Simulation summary

Formula & System & Theory & Remark & ⁸⁹Y Fermi contact coupling a_iso [MHz] & Y-89 axial HFCC b (A∥ = a_iso + 2b) [MHz] \\
\hline
C-type O3Y2 & Zr dopant on an Y site complexed with an O monovacancy, charge 0, spin 1/2, on the Y site with 6 O at a mean 2.28 Å, about C1 symmetry, nucleus: Y with 5 O at 2.22 to 2.35 Å, 3.76 Å from the atom with the most spin & DD-PBE0 on HSE06 geometries & the isotropic part lacks core polarization & -16.3 & -1.71 \\